Calculated properties

With r²SCAN + defect scattering theory, we obtain for a missing Al atom paired with O at an interstitial site in Al₃Ta intermetallic (space group I4/mmm, no. 139) (vacancy on the 4d Al site, D022 structure) (remark: not checked against measurements; only the initial slope, as a whole at.% may add far less; spin-orbit coupling would change it) an average residual resistivity per at.% over crystal directions, dilute limit of 95.9 μΩ cm per at.%, an a-axis residual resistivity per atomic percent in the dilute limit of 46.1 μΩ cm per at.% and a c-axis residual resistivity per atomic percent in the dilute limit of 196 μΩ cm per at.%.

Calculations on N(CH₃)₂-precovered (3.3 nm⁻²), Si-terminated NbSi₂(101̄2) with adsorbed NbF₅ (1.53 nm² cell) with optB88-vdW//rev-vdW-DF2 (remark: the same calculation in rev-vdW-DF2 missed its lab check on clean surfaces; the surface itself rearranges; an adsorbed state may be short-lived; the search may have missed a lower arrangement of the layer) yield an adsorption energy E_ads (negative = bound) of -1.06 eV.

Calculations on gaseous WO2(NEt2)2 (name: bis(diethylamido)dioxotungsten) with G0W0@ωB97X-D3(BJ)//ωB97X-D3(BJ) (remark: not checked against measurements) yield an IE of occupied level 19, numbered from the top with degenerate levels merged of 16.3 eV, an IE of occupied level 20, numbered from the top with degenerate levels merged of 16.8 eV, an IE of occupied level 21, numbered from the top with degenerate levels merged of 19.3 eV, an IE of occupied level 22, numbered from the top with degenerate levels merged of 21.1 eV, an IE of occupied level 23, numbered from the top with degenerate levels merged of 23.1 eV and an IE of occupied level 24, numbered from the top with degenerate levels merged of 24.7 eV.

Calculations on B at the N position in wurtzite GaN (charge -1, 1 unpaired electron) with DFT (PBEsol) (remark: from a small supercell, whose images affect the defect strongly) yield an on-site force constant of B along the softest direction of 14.8 eV/Å², an intermediate principal value of the onsite force-constant tensor Φii of the boron atom of 17.3 eV/Å² and an on-site force constant of B along the stiffest direction of 18.8 eV/Å².